Crystal & Symmetry & Functional & Remark & Top optical phonon [cm⁻¹] \\
\hline
HfPtS$_{4}$ & P2/m & PET-OMAD-S+D3(BJ) (machine-learned potential) & without LO-TO splitting & 354 \\